TiTaC2(10-10) slab (R-3m, no. 166), 4.5 Å film
functional: GGA-PBEsol
surface energy per unit area: 4.4 J/m²

rutile molybdenum dioxide(0 0 1) slab, 6.7 Å film
functional: GGA-PBEsol
surface energy per unit area: 1.7 J/m²

TaMoN2 (P-3m1), (10-10) surface, 9.9 Å film
functional: optB86b-vdW
remark: doubtful: it includes the strain energy of another functional's geometry
surface energy per unit area: 2.5 J/m²

chalcopyrite MgSnAs2(1 1 0) slab, 8.6 Å film
functional: PBE+D3
remark: doubtful: it includes the strain energy of another functional's geometry
surface energy per unit area: 0.7 J/m²

orthorhombic magnesium silicon nitride(1 0 0) slab, 13.2 Å film
functional: PET-OMAD-S (machine-learned potential)
surface energy per unit area: 2.0 J/m²

InGaNSb(11-20) slab (P3m1, no. 156), 3.9 Å film
functional: GGA-PBEsol
surface energy per unit area: 0.2 J/m²

TaAs2 (C2/m), (100) surface, 8.1 Å film
functional: GGA-PBE
remark: doubtful: it includes the strain energy of another functional's geometry
surface energy per unit area: 1.5 J/m²

cesium hexafluorogermanate(1 1 0) slab (Fm-3m, no. 225), 6.5 Å film
functional: PET-MAD-S 1.6 (machine-learned potential)
surface energy per unit area: 0.2 J/m²